Task: estimate the HSE result for In3AlGaPAs4 [C2].
Answer: shortest In nearest-neighbour distance 2.558 Å and d_max from In to its first coordination shell 2.616 Å

Task: estimate the r²SCAN result for Ta4InGa [C2/m].
Answer: shortest In nearest-neighbour distance 2.936 Å and d_max from In to its first coordination shell 2.964 Å

Q: What does r²SCAN give for In3Ga2AlP6 [Pm]?
A: The shortest In nearest-neighbour distance is 2.521 Å and the d_max from In to its first coordination shell is 2.571 Å.

Q: What does r²SCAN give for Pd4AuIn [C2/m]?
A: The shortest In nearest-neighbour distance is 2.813 Å and the d_max from In to its first coordination shell is 2.887 Å.